| Compound | Symmetry | System | Functional | Remark | Surface energy σ [J/m2] |
|---|---|---|---|---|---|
| VCrMn4Co6B6 | Pm | (101) surface | r²SCAN | - | 3.07 |
| Co4(CN2)N3 | P-4m2 | (201) surface | r²SCAN | - | 1.11 |
| V4N5 | I4/m | (130) surface | r²SCAN | - | 1.08 |
| Ru₂P | Fm-3m, #225 | (311) surface | r²SCAN | - | 1.90 |
| Si₂B₁₁P | Cm, #8 | (22-1) surface | r²SCAN | may be polar | 2.91 |
| CuH | P6₃mc, #186 | (11-20) surface | r²SCAN | - | 0.52 |
| Ac₂O₂Se | P-3m1, #164 | (01-11) surface | r2SCAN+rVV10 | - | 0.70 |
| MgGeBi₂ | I-42d, #122 | (112) surface | r2SCAN+rVV10 | - | 0.48 |
| BaCaNi₃Ge₂ | Pmma, #51 | (101) surface, spin-restricted | r²SCAN | - | 0.97 |
| Be₇B₂C₃ | P6₃mc, #186 | (10-10) surface | r²SCAN | - | 1.75 |
| MgCd₂TeSe₂ | I-4m2, #119 | (110) surface | r2SCAN+rVV10 | - | 0.58 |
| NaBiO2 | C2/c | (010) surface | r²SCAN | - | 0.22 |
| beta-SrBr₂ | Fm-3m, #225 | (110) surface | r²SCAN | - | 0.23 |
| NaBaGeTaO₆ | F-43m, #216 | (211) surface | r²SCAN | may be polar | 1.71 |
| Cs3Li2InSn3 | Pnma | (001) surface | r²SCAN | perhaps lowered by a distortion | 0.18 |
| pyrite-type FeSe₂ | - | (221) surface, spin-restricted | r2SCAN+rVV10 | - | 1.44 |
| ZrTaN₃ | Pnma, #62 | (121) surface | r²SCAN | - | 1.71 |
| VCr₂P₃ | P6₃/mcm, #193 | (11-20) surface | r²SCAN | - | 1.56 |
| Ca₂ZrS₄ | Pnma, #62 | (001) surface | r2SCAN+rVV10 | - | 0.90 |
| Fe3CrC2O4F12 | Cm | (10-1) surface | r2SCAN+rVV10 | may be polar | 0.62 |
| NiGa | P2₁3, #198 | (201) surface, spin-restricted | GGA-PBEsol | - | 1.83 |
| Ti₄MnAl₃ | P4/mmm, #123 | (110) surface | GGA-PBEsol | - | 1.96 |
| AgHg₆InSi₄O₄F₂₄ | P1, #1 | (011) surface | r²SCAN | - | 0.41 |
| Fe₉Ni₂Pt₅ | P4/mmm, #123 | (211) surface | r²SCAN | - | 2.18 |